First-principles data

| Crystal | System | Functional | Remark | Result |
|---|---|---|---|---|
| hydrogen-passivated Si<sub>0.5</sub>Ge<sub>0.5</sub>(100)-(2×1) surface with a single H on every dimer atom | reaction BuSH → SBu* + H* (by S-H scission, opening one of the surface's Si-Ge bonds; BuSH = butanethiol), 1.22 nm² cell, gas at 10 Pa | transition-state theory on r²SCAN+rVV10 | this method missed its lab check on sticking probabilities; a higher saddle may lie on the way; one random arrangement of the alloy; the saddle covers only part of the step | Arrhenius parameter E<sub>a</sub> for the rate constant from the adsorbed state at 250 °C 1.15 eV; log10 of the pre-exponential factor for the reaction from the adsorbed state in s⁻¹ at 250 °C 11.5; log10 of the surface reaction rate constant relative to the adsorbed state, k in s⁻¹, T = 250 °C 0.4; log10(k<sub>rev</sub>/s⁻¹) at 250 °C -1.9; log₁₀ of the forward reaction rate per surface site (s⁻¹) at 250 °C, back reaction ignored -9.1 |
| amorphous SiO2 with 4.1 OH per nm² | reaction Ru(tmm)(CO)3 → Ru(tmm)(CO)2* + CO (Ru(tmm)(CO)3 = tricarbonyl(trimethylenemethane)ruthenium) at a full inhibitor layer of (tert-butyl)(dimethylamino)dimethylsilane (bound by SiMe2(tBu)(NMe2) + H* → SiC6H15* + C2H7N; 2.1 per nm²), less one molecule per cell,, 1.45 nm² cell, gas at 10 Pa | transition-state theory on HSE06-D3(BJ)//r²SCAN+rVV10 | not checked against measurements; one patch of a glass that a learned potential made; the slab has a lower form; with estimated vibrations | Arrhenius parameter E<sub>a</sub> for the rate constant from the adsorbed state at 250 °C 1.79 eV; log10 of the surface reaction rate constant relative to the adsorbed state, k in s⁻¹, T = 250 °C -5.3; log10(k<sub>rev</sub>/s⁻¹) at 250 °C 10.6; log10 of the reactive sticking coefficient at 250 °C -17.3 |
| OH-terminated amorphous Al<sub>2</sub>O<sub>3</sub> (7.2 OH nm⁻²) | reaction O-H* + AlMe2(OiPr) → O-AlMe2* + iPrOH (AlMe2(OiPr) = isopropoxodimethylaluminium) at a full inhibitor layer of acetic acid (bound by AcOH + OH* → C2H3O2* + H2O; 5.4 per nm²), 1.11 nm² cell, gas at 10 Pa | transition-state theory on rev-vdW-DF2//r²SCAN+rVV10 | not checked against measurements; one patch of a glass that a learned potential made; the reference layer relaxed to a lower form; the slab has a lower form; with estimated vibrations | Arrhenius parameter E<sub>a</sub> for the rate constant from the adsorbed state at 250 °C 2.63 eV; log10 of the surface reaction rate constant relative to the adsorbed state, k in s⁻¹, T = 250 °C -12.3; log10(k<sub>rev</sub>/s⁻¹) at 250 °C 7.3; log10 of the reactive sticking coefficient at 250 °C -23.5 |
| a-Si<sub>3</sub>N<sub>4</sub> with 4.3 NH<sub>2</sub>/nm² and 4.3 NH/nm² | reaction [C6H4N3]* + HfCl4 → Cl* + [C6H4N3]HfCl3 at a full inhibitor layer of benzotriazole (bound by benzotriazole + NH2* → C6H4N3* + NH3; 3.4 per nm²), less one molecule per cell,, 1.16 nm² cell, gas at 10 Pa | transition-state theory on rev-vdW-DF2//r²SCAN+rVV10 | not checked against measurements; an unconfirmed saddle; its edge-sharing tetrahedra may be unusually reactive; one patch of a glass that a learned potential made; the slab has a lower form; with estimated vibrations | Arrhenius parameter E<sub>a</sub> for the rate constant from the adsorbed state at 250 °C 0.76 eV; log10 of the surface reaction rate constant relative to the adsorbed state, k in s⁻¹, T = 250 °C 5.8; log10(k<sub>rev</sub>/s⁻¹) at 250 °C 9.0; log10 of the reactive sticking coefficient at 250 °C -2.6 |
| OH-terminated amorphous HfO<sub>2</sub> (6.7 OH nm⁻²) | reaction Hf(NEtMe)4 → HfC12H32N4(H)* (in which the surface's O-H bond parts, with what it took from the surface in brackets; Hf(NEtMe)4 = tetrakis(ethylmethylamido)hafnium) at a full inhibitor layer of acetic acid (bound by AcOH + OH* → C2H3O2* + H2O; 6.7 per nm²), less one molecule per cell,, 1.19 nm² cell, gas at 10 Pa | transition-state theory on optB88-vdW//r²SCAN+rVV10 | not checked against measurements; crowded by its periodic images; one patch of a glass that a learned potential made; with estimated vibrations | Arrhenius parameter E<sub>a</sub> for the rate constant from the adsorbed state at 250 °C 0.86 eV; log10 of the surface reaction rate constant relative to the adsorbed state, k in s⁻¹, T = 250 °C 4.8; log₁₀ of the forward reaction rate per surface site (s⁻¹) at 250 °C, back reaction ignored -4.2 |
| bare W(110) slab | reaction HfCl4 → HfCl3* + Cl* at a full inhibitor layer of 2,2,6,6-tetramethyl-3,5-heptanedione (enol) (bound by Hthd → C11H19O2* + ½ H2; 1.3 per nm²), 1.48 nm² cell, gas at 10 Pa | transition-state theory on rev-vdW-DF2//r²SCAN+rVV10 | not checked against measurements; from a constrained structure, not a true saddle; the top may be a constrained point on the way into the layer; with estimated vibrations | Arrhenius parameter E<sub>a</sub> for the rate constant from the adsorbed state at 250 °C 0.85 eV; log10 of the surface reaction rate constant relative to the adsorbed state, k in s⁻¹, T = 250 °C 3.9; log10(k<sub>rev</sub>/s⁻¹) at 250 °C -1.1; log10 of the reactive sticking coefficient at 250 °C -9.2 |
| bare Co(0001) slab | reaction SiMe2(NMe2)2 → C6H17N2Si* + H* (by C-H scission; SiMe2(NMe2)2 = bis(dimethylamino)dimethylsilane), 0.84 nm² cell, gas at 10 Pa | transition-state theory on optB88-vdW//r²SCAN+rVV10 | r2SCAN+rVV10 missed its lab check on sticking probabilities; crowded by its periodic images | Arrhenius parameter E<sub>a</sub> for the rate constant from the adsorbed state at 250 °C 0.57 eV; log10 of the surface reaction rate constant relative to the adsorbed state, k in s⁻¹, T = 250 °C 6.9; log10(k<sub>rev</sub>/s⁻¹) at 250 °C 6.0; log10 of the reactive sticking coefficient at 250 °C -2.3 |
| bare Ru(0001) | reaction HfCp(NMe2)3 → C11H22HfN3* + H* (by C-H scission; HfCp(NMe2)3 = (cyclopentadienyl)tris(dimethylamido)hafnium) at a full inhibitor layer of HCOOH (bound by HCOOH → CHO2* + ½ H2; 7.6 per nm²), 1.57 nm² cell, gas at 10 Pa | transition-state theory on rev-vdW-DF2//r²SCAN+rVV10 | not checked against measurements; an unconfirmed saddle; the inhibitors move aside, over an unknown barrier; with estimated vibrations | Arrhenius parameter E<sub>a</sub> for the rate constant from the adsorbed state at 250 °C 1.00 eV; log10 of the surface reaction rate constant relative to the adsorbed state, k in s⁻¹, T = 250 °C -1.3; log10 of the reactive sticking coefficient at 250 °C -12.9 |
| TiN(100) (clean surface) | reaction RuO4 → RuO3* + O* at a full inhibitor layer of CF3COOH (bound by CF3COOH → C2O2F3* + ½ H2; 5.6 per nm²), 1.78 nm² cell, gas at 10 Pa | transition-state theory on optB88-vdW//r²SCAN+rVV10 | not checked against measurements; from a constrained structure, not a true saddle; its electronic state is in doubt; other bonds change too; the inhibitors move aside, over an unknown barrier; the top may be a constrained point on the way into the layer; with estimated vibrations | Arrhenius parameter E<sub>a</sub> for the rate constant from the adsorbed state at 250 °C 2.15 eV; log10 of the surface reaction rate constant relative to the adsorbed state, k in s⁻¹, T = 250 °C -9.0; log₁₀ of the forward reaction rate per surface site (s⁻¹) at 250 °C, back reaction ignored -18.3 |
| OH-terminated amorphous TiO<sub>2</sub> (4.1 OH nm⁻²) | reaction O-H* + HfCpCl3 → O-Hf(C5H5)Cl2* + HCl (HfCpCl3 = trichloro(cyclopentadienyl)hafnium), 1.46 nm² cell, gas at 10 Pa | transition-state theory on rev-vdW-DF2//r²SCAN+rVV10 | this method missed its lab check on sticking probabilities; one patch of a glass that a learned potential made; with estimated vibrations | Arrhenius parameter E<sub>a</sub> for the rate constant from the adsorbed state at 250 °C 0.44 eV; log10 of the surface reaction rate constant relative to the adsorbed state, k in s⁻¹, T = 250 °C 8.8; log10(k<sub>rev</sub>/s⁻¹) at 250 °C 11.2; log10 of the reactive sticking coefficient at 250 °C 0.0 |
| m-ZrO<sub>2</sub>(-111) hydroxylated with 4.5 bridging OH nm⁻² | reaction C4H9O2* + H2O → C4H10O2 + OH* at a full inhibitor layer of butanal (bound by butanal + H* → C4H9O*; 3.0 per nm²), 1.33 nm² cell, gas at 10 Pa | transition-state theory on ωB97M-V//r²SCAN+rVV10 | r2SCAN+rVV10 missed its lab check on layers' densities and losses; a higher saddle may lie on the way | Arrhenius parameter E<sub>a</sub> for the rate constant from the adsorbed state at 250 °C 1.39 eV; log10 of the surface reaction rate constant relative to the adsorbed state, k in s⁻¹, T = 250 °C -0.9; log10(k<sub>rev</sub>/s⁻¹) at 250 °C 10.7; log10 of the reactive sticking coefficient at 250 °C -12.5 |
| wurtzite CoO(0001) with 5.7 bridging OH per nm² (a model of cobalt's native oxide) | reaction O-H* + HfCl4 → O-HfCl3* + HCl at a full inhibitor layer of acetylacetone (enol) (bound by Hacac + OH* → C5H7O2* + H2O; 2.8 per nm²), 1.40 nm² cell, gas at 10 Pa | transition-state theory on HSE06-D3(BJ)//r²SCAN+rVV10 | not checked against measurements; from a constrained structure, not a true saddle; the products lie above the transition state; with estimated vibrations | Arrhenius parameter E<sub>a</sub> for the rate constant from the adsorbed state at 250 °C 0.83 eV; log10 of the surface reaction rate constant relative to the adsorbed state, k in s⁻¹, T = 250 °C 5.1; log10 of the reactive sticking coefficient at 250 °C 0.0 |
| bare Cu(111) slab | reaction [C6H6N]* + CoCp2 → C5H5* + [C6H6N]Co(C5H5) (CoCp2 = bis(cyclopentadienyl)cobalt) at a full inhibitor layer of aniline (bound by aniline → C6H6N* + ½ H2; 5.4 per nm²), 1.48 nm² cell, gas at 10 Pa | transition-state theory on r²SCAN+rVV10 | not checked against measurements; a surface atom is drawn up, over an unknown barrier; an inhibitor lifts off the surface, over an unknown barrier; from a constrained structure, not a true saddle; with estimated vibrations | Arrhenius parameter E<sub>a</sub> for the rate constant from the adsorbed state at 250 °C 2.89 eV; log10 of the pre-exponential factor for the reaction from the adsorbed state in s⁻¹ at 250 °C 11.2; log10 of the surface reaction rate constant relative to the adsorbed state, k in s⁻¹, T = 250 °C -16.6; log10 of the reactive sticking coefficient at 250 °C -28.6 |
| bare Mo(110) slab | reaction C5H13O2Si* + H2O → C5H14O2Si + OH* at a full inhibitor layer of trimethoxy(propyl)silane (bound by Si(nPr)(OMe)3 → SiC5H13O2* + CH2O* + ½ H2; 2.0 per nm²), 1.54 nm² cell, gas at 10 Pa | transition-state theory on optB88-vdW//r²SCAN+rVV10 | r2SCAN+rVV10 missed its lab check on layers' densities and losses; the saddle may be that of another motion | Arrhenius parameter E<sub>a</sub> for the rate constant from the adsorbed state at 250 °C 0.46 eV; log10 of the surface reaction rate constant relative to the adsorbed state, k in s⁻¹, T = 250 °C 9.0; log10 of the reactive sticking coefficient at 250 °C -3.7 |
| OH-terminated a-WO<sub>3</sub> (4.1 OH/nm²) as a model for tungsten native oxide | reaction O-[C3H9Si]* + Hf(NMe2)4 → O-Hf(NMe2)3* + [C3H9Si]NMe2 (Hf(NMe2)4 = tetrakis(dimethylamido)hafnium) at a full inhibitor layer of (dimethylamino)trimethylsilane (bound by SiMe3(NMe2) + H* → SiC3H9* + C2H7N; 2.7 per nm²), 1.46 nm² cell, gas at 10 Pa | transition-state theory on rev-vdW-DF2//r²SCAN+rVV10 | not checked against measurements; a lower path may exist; a surface atom is drawn up, over an unknown barrier; an unconfirmed saddle; one patch of a glass that a learned potential made; with estimated vibrations | Arrhenius parameter E<sub>a</sub> for the rate constant from the adsorbed state at 250 °C 2.45 eV; log10 of the surface reaction rate constant relative to the adsorbed state, k in s⁻¹, T = 250 °C -14.1; log10(k<sub>rev</sub>/s⁻¹) at 250 °C 1.6; log10 of the reactive sticking coefficient at 250 °C -28.8 |
| Si(100)-(2×1), with one H on each dimer atom | reaction Si-H* + BCl3 → Si-Cl* + BHCl2, 1.18 nm² cell, gas at 10 Pa | transition-state theory on HSE06-D3(BJ)//r²SCAN+rVV10 | r2SCAN+rVV10 missed its lab check on sticking probabilities | Arrhenius parameter E<sub>a</sub> for the rate constant from the adsorbed state at 250 °C 0.56 eV; log10 of the surface reaction rate constant relative to the adsorbed state, k in s⁻¹, T = 250 °C 6.2; log10(k<sub>rev</sub>/s⁻¹) at 250 °C 5.8; log10 of the reactive sticking coefficient at 250 °C -6.8 |